crystal, symmetry, functional, remark, relative total energy (P6222 phase taken as zero) [meV per atom]
SnO₂, "P3₁21, #152", MACE-MPA-0 (machine-learned potential), -, -47.24
rutile-type SiO₂, -, r²SCAN, -, 132.4
TiO₂, "P3₂21, #154", Buckingham (force field), -, 0.00
SiSe2, P42/mnm, GGA-PBEsol, -, 40.20
WSi₂, "P6/mmm, #191", PW91, doubtful: it includes the strain energy of another functional's geometry, 610.4